HSE06 on r2SCAN geometries run on amorphous InGaZnO4, O atom (bonded to 1 Ga and 2 Zn; 2.74 Å from the defect) at an O vacancy holding one H (charge -1; as H on metal; the missing O was bonded to 1 In, 1 Ga and 1 Zn; nearest metals Ga at 1.8 Å, Zn at 2.1 Å, In at 2.6 Å, Zn at 2.7 Å and Zn at 3.3 Å) (remark: such values missed their lab check; a learned potential made the glass; it may ionize in a larger cell; metals trap two of the electrons, and in HSE06 such forms are almost never as stable as charge +1; includes a lasting rearrangement of the glass) finished: ¹⁷O quadrupole coupling C_Q (eQV_zz/h) = 2.98 MHz